SrSi2 (P63/mmc)
functional: PET-OMat-S (machine-learned potential)
remark: without LO-TO splitting
highest phonon wavenumber at q = 0 (without LO–TO splitting): 414 1/cm